Computed values

1. pre-reaction complex for the gas-phase reaction MoOF4 + SiF(OH)(OSiH3)2 → MoO(OSiF(OSiH3)2)F3 + HF, singlet; second reactant: a molecular model of a silanol beside a fluoride; surface modeled: silica: ωB97X-D3(BJ) entropy relative to the separated reactants at 298 K and 1 bar -186.2 J/(mol K), total Hirshfeld charge of the reactant 1 fragment -0.06 e
2. product complex of the gas-phase protolysis Ti(N(CH3)2)4 + NH3 → Ti(N(CH3)2)3(NH2) + HN(CH3)2, S = 0: ωB97X-D3(BJ) entropy relative to the separated reactants at 298 K and 1 bar -160.8 J/(mol K), total Hirshfeld charge of the reactant 1 fragment 0.08 e
3. reactant complex for gas-phase abstraction from AlCl3 by SiCl3 to give AlCl2 and SiCl4, doublet state: ωB97X-D3(BJ) entropy relative to the separated reactants at 298 K and 1 bar -151.8 J/(mol K), additional inter-reactant Al–Cl bond distance 2.42 Å, Al-Cl Mayer bond order (extra bond between the reactants) 0.47, total Hirshfeld charge of the reactant 1 fragment -0.22 e, net spin population on the first reactant fragment 0.09
4. reactant complex of the gas-phase ligand exchange Ni(CH2CHCH2)Cp + Al(CH3)2Cl → NiCpCl + Al(CH2CHCH2)(CH3)2, S = 0: ωB97X-D3(BJ) (remark: spin-contaminated) entropy relative to the separated reactants at 298 K and 1 bar -188.8 J/(mol K), additional inter-reactant Ni–Al bond distance 2.92 Å, Ni-Al Mayer bond order (extra bond between the reactants) 0.12, additional inter-reactant C–Al bond distance 2.75 Å, C-Al Mayer bond order (extra bond between the reactants) 0.15, total Hirshfeld charge of the reactant 1 fragment 0.23 e
5. product complex of the gas-phase ligand exchange Nb((CH3)3CN)(N(CH3)2)3 + AlH3 → NbH((CH3)3CN)(N(CH3)2)2 + AlH2(N(CH3)2), S = 0: ωB97X-D3(BJ) entropy relative to the separated reactants at 298 K and 1 bar -179.7 J/(mol K), additional inter-reactant N–Al bond distance 1.93 Å, N-Al Mayer bond order (extra bond between the reactants) 0.64, total Hirshfeld charge of the reactant 1 fragment 0.22 e
6. pre-reactive complex for the oxidative addition reaction Ni(CO)3 + CH3CH2I → Ni(C2H5)I(CO)3 in the gas phase, S = 0: ωB97X-D3(BJ) (ωB97X-V for some structures) entropy relative to the separated reactants at 298 K and 1 bar -147.7 J/(mol K)
7. an intermediate of the gas-phase ligand exchange Ni(CH2CHCH2)Cp + AlI3 → NiCpI + Al(CH2CHCH2)I2, singlet, with both the old and the new bonds: ωB97X-D3(BJ) entropy relative to the separated reactants at 298 K and 1 bar -185.0 J/(mol K), total Hirshfeld charge of the reactant 1 fragment 0.17 e
8. reactant complex of the gas-phase reaction Hf(CH3)2Cp2 + Si(OH)(CH3)(OSiH3)2 → Hf(OSi(CH3)(OSiH3)2)(CH3)2Cp + CpH, singlet; second reactant: a molecular model of a silanol beside a methyl; surface modeled: a low-k organosilicate: ωB97X-D3(BJ) entropy relative to the separated reactants at 298 K and 1 bar -195.7 J/(mol K), total Hirshfeld charge of the reactant 1 fragment 0.04 e
9. the product complex of the gas-phase ligand exchange Rh(cod)Cp + AlH3 → RhH(cod) + AlH2Cp, singlet; cod: 1,5-cyclooctadiene: ωB97X-D3(BJ) entropy relative to the separated reactants at 298 K and 1 bar -144.0 J/(mol K), additional inter-reactant Rh–Al bond distance 2.43 Å, Rh-Al Mayer bond order (extra bond between the reactants) 0.54, additional inter-reactant Rh–H bond distance 1.68 Å, Rh-H Mayer bond order (extra bond between the reactants) 0.46, total Hirshfeld charge of the reactant 1 fragment 0.05 e
10. the product complex of the gas-phase protolysis RuCp2 + HI → RuCpI + CpH, singlet: ωB97X-D3(BJ) entropy relative to the separated reactants at 298 K and 1 bar -133.3 J/(mol K), total Hirshfeld charge of the reactant 1 fragment 0.27 e
11. reactant complex of the gas-phase protolysis MoO2Br2 + HN(CH3)2 → MoO2(N(CH3)2)Br + HBr, S = 0: ωB97X-D3(BJ) entropy relative to the separated reactants at 298 K and 1 bar -175.7 J/(mol K), total Hirshfeld charge of the reactant 1 fragment -0.26 e
12. reactant complex of the gas-phase abstraction Pt(CH3)3Cp + H → Pt(CH2)(CH3)2Cp + H2, doublet state: ωB97X-D3(BJ) entropy relative to the separated reactants at 298 K and 1 bar -61.1 J/(mol K), total Hirshfeld charge of the reactant 1 fragment -0.02 e, net spin population on the first reactant fragment 0.02